First-principles data

Q: What does r2SCAN give for SrEuCl2F2 (P4mm)?
A: The magnetic moment is 1.17 μB per atom.

Q: What does r2SCAN+U give for hexagonal potassium chromite (KCrO$_2$) (P6$_3$/mmc)?
A: The minimum chromium–oxygen bond distance d$_{min}$ is 2.04 angstrom and the minimum potassium–oxygen bond distance d$_{min}$ is 2.63 angstrom.

Q: What does r2SCAN shifted to the HSE06 gap give for monoclinic Nd$_2$(HPO$_3$)$_3$·H$_2$O (P2$_1$/c) (remark: 4f levels left out)?
A: The direct optical absorption onset E$_{onset}$ at 1 μm⁻¹ is 7.53 eV, the computed onset energy in excess of the band gap E$_g$ is 0.05 eV, the direct optical absorption onset E$_{onset}$ at 10 μm⁻¹ is 7.96 eV, the linear absorption coefficient (direct transitions, 589 nm) is 0.00 per μm and the theoretical maximum power conversion efficiency of a 0.5 μm thick solar cell from direct absorption is 0.0 %.

Q: What does r2SCAN give for orthorhombic nickel palladium telluride (NiPd$_2$Te$_2$) (Ibam)?
A: The Ni 3d PDOS at E$_F$ (states/eV/Ni atom) is 0.64, the Pd 4d PDOS at E$_F$ (states/eV/Pd atom) is 0.35, the Te 5s PDOS at E$_F$ (states/eV/Te atom) is 0.038 and the Te 5p PDOS at E$_F$ (states/eV/Te atom) is 0.51.

Task: estimate the r2SCAN+rVV10 result for Na2Pb2InBr7 (Imm2).
Answer: principal EFG component V$_{zz}$ at the In site 0.82 ×10²¹ V/m², EFG asymmetry (In) 0.44, magnitude of C$_Q$(In) 15.3 MHz and highest-frequency In NQR line 2.51 MHz

Task: estimate the r2SCAN result for orthorhombic V-Mo-Cr compound V$_2$Mo$_3$Cr (Cmmm).
Answer: reflectance dip wavelength 420 nm and reflectance at the dip 57 %

Q: What does r2SCAN give for rhombohedral barium iridium silicide (BaIrSi$_2$) (R-3m)?
A: The computed energy gap is 0.00 eV.

Task: estimate the r2SCAN result for orthorhombic copper cadmium neptunium oxide (CuCdNp$_2$O$_8$) (Cmmm).
Answer: enthalpy of formation -2.32 eV atom⁻¹